DFT results

optB86b-vdW run on Ag2HgSnTe4 (space group I-42m), neutral Te vacancy, 32-atom cell, from the pure elements (remark: doubtful: it includes the strain energy of another functional's geometry) finished: defect formation enthalpy ΔHf = 1.02 eV
r²SCAN run on FeMn₂S₄ (space group Cm, #8), neutral V_{Mn} (4-fold site), 28-atom cell, from the pure elements (remark: doubtful: it includes the strain energy of another functional's geometry) finished: defect formation enthalpy ΔHf = 1.63 eV
r2SCAN+SOC run on IrGe₂ (space group C2/m, #12), neutral V_{Ge} (site 3 of 3), 36-atom cell, Ge-rich (remark: doubtful: it includes the strain energy of another functional's geometry) finished: defect formation enthalpy ΔHf = 1.78 eV
PET-OMat-S+D3(BJ) (machine-learned potential) run on Cs₂BaThS₄ (space group P2/m, #10), neutral S_{Th}, 32-atom cell, from the pure elements finished: defect formation enthalpy ΔHf = 8.32 eV
GGA-PBEsol run on Ta2CN (space group P-6m2), neutral N interstitial, 32-atom cell, from the pure elements finished: defect formation enthalpy ΔHf = -0.73 eV
r²SCAN run on ordered Sn₀.₂₅Si₀.₇₅ (space group Pmmn, #59), neutral V_{Sn}, 32-atom cell, Sn-rich finished: defect formation enthalpy ΔHf = 3.39 eV
optB88-vdW run on HfPt₂NiSi₄ (space group Pm, #6), neutral V_{Pt} (10-fold site), 32-atom cell, from the pure elements (remark: doubtful: it includes the strain energy of another functional's geometry) finished: defect formation enthalpy ΔHf = 0.73 eV
GGA-PBEsol run on Zr₂NbPd (space group P4/mmm, #123), neutral Nb_{Pd}, 32-atom cell, from the pure elements finished: defect formation enthalpy ΔHf = 1.94 eV
GGA-PBEsol run on Pb₄SnS₄Se (space group C2/m, #12), neutral V_{S} (next to 6 Pb), 30-atom cell, from the pure elements finished: defect formation enthalpy ΔHf = 2.10 eV
r²SCAN run on RhAsP (space group P1, #1), neutral Hᵢ, 36-atom cell, from the pure elements finished: defect formation enthalpy ΔHf = 1.14 eV
GGA-PBEsol run on AcHgO₆I (space group P312, #149), neutral Acᵢ, 27-atom cell, from the pure elements finished: defect formation enthalpy ΔHf = -3.31 eV
GGA-PBEsol run on ScZn2 (space group P63/mmc), neutral Zn vacancy (12-fold site), 36-atom cell, Zn-rich finished: defect formation enthalpy ΔHf = 1.61 eV
GGA-PBEsol run on Cd5ZnS6 (space group Pm), neutral Cd vacancy (site 4 of 5), 24-atom cell, from the pure elements (remark: doubtful) finished: defect formation enthalpy ΔHf = 3.94 eV
r²SCAN run on Pb₆SSe₃Te₂ (space group P4mm, #99), neutral S_{Se} (site 3 of 3), 24-atom cell, from the pure elements finished: defect formation enthalpy ΔHf = 0.10 eV
optPBE-vdW run on CuGeAsSe (space group R3m, #160), neutral Seᵢ, 28-atom cell, from the pure elements (remark: doubtful: it includes the strain energy of another functional's geometry) finished: defect formation enthalpy ΔHf = 2.32 eV
r²SCAN run on UPb₂TeO₈ (space group P2₁/c, #14), neutral V_{O} (site 1 of 4), 24-atom cell, from the pure elements finished: defect formation enthalpy ΔHf = 3.25 eV
GGA-PBEsol run on HfSnS₂ (space group R3̄m, #166), neutral V_{Sn}, 36-atom cell, from the pure elements finished: defect formation enthalpy ΔHf = 0.28 eV
MACE-MPA-0 (machine-learned potential) run on Sc₃Pd₂In₃ (space group P6̄2m, #189), neutral V_{Pd}, 24-atom cell, from the pure elements finished: defect formation enthalpy ΔHf = 2.05 eV
SCAN+rVV10 run on Hf₄InC₂As (space group P6̄m2, #187), neutral Inᵢ, 32-atom cell, from the pure elements (remark: doubtful: it includes the strain energy of another functional's geometry) finished: defect formation enthalpy ΔHf = 1.55 eV
r2SCAN+D3(BJ) run on ordered GaP₀.₇₅As₀.₂₅ (space group Cc, #9), neutral Oᵢ, 32-atom cell, from the pure elements finished: defect formation enthalpy ΔHf = -1.36 eV
r²SCAN run on CsRbPtC2 (space group P3m1), neutral Cs vacancy, 30-atom cell, from the pure elements finished: defect formation enthalpy ΔHf = 1.93 eV
r²SCAN run on AuCu₅Sn₃Bi₃ (space group P3m1, #156), neutral Auᵢ, 36-atom cell, from the pure elements finished: defect formation enthalpy ΔHf = 0.05 eV
r²SCAN run on Fe₃Co₅ (space group R3̄m, #166), neutral Bᵢ, 32-atom cell, Fe-rich finished: defect formation enthalpy ΔHf = 1.78 eV
GGA-PBEsol run on BaNb₅O₈ (space group P4/m, #83), neutral V_{Nb} (4-fold site), 28-atom cell, from the pure elements finished: defect formation enthalpy ΔHf = 4.00 eV
PET-OMat-S (machine-learned potential) run on Nb₂Cr₃Co (space group R3̄m, #166), neutral Co_{Nb}, 24-atom cell, from the pure elements finished: defect formation enthalpy ΔHf = 0.90 eV
GGA-PBEsol run on Cs₃KAu₂P₂ (space group Pm, #6), neutral Au_{K}, 32-atom cell, from the pure elements finished: defect formation enthalpy ΔHf = 1.18 eV
SCAN+rVV10 run on Ir₇Zn (space group Fm3̄m, #225), neutral Zn_{Ir} (next to 12 Ir), 32-atom cell, Ir-rich (remark: doubtful: it includes the strain energy of another functional's geometry) finished: defect formation enthalpy ΔHf = 0.46 eV
GGA-PBEsol run on CsRb₂Ag₃As₂ (space group R3̄m, #166), neutral Rb_{Cs}, 32-atom cell, from the pure elements finished: defect formation enthalpy ΔHf = 0.17 eV
HSE run on BaNi₄Ga₆ (space group P6̄m2, #187), neutral V_{Ga} (12-fold site), 33-atom cell, from the pure elements (remark: doubtful: it includes the strain energy of another functional's geometry) finished: defect formation enthalpy ΔHf = 1.64 eV
PET-OMat-S (machine-learned potential) run on Ti₂MoAu (space group P4/mmm, #123), neutral V_{Au}, 32-atom cell, from the pure elements finished: defect formation enthalpy ΔHf = 2.29 eV
HSE run on Sn₃Ge₅Se₅Te₃ (space group Pm, #6), neutral V_{Ge} (site 2 of 5), 32-atom cell, from the pure elements (remark: doubtful: it includes the strain energy of another functional's geometry) finished: defect formation enthalpy ΔHf = 1.36 eV
r²SCAN run on Sr₂Pd₄Zn₃In (space group P4̄m2, #115), neutral V_{Sr}, 30-atom cell, from the pure elements finished: defect formation enthalpy ΔHf = 3.38 eV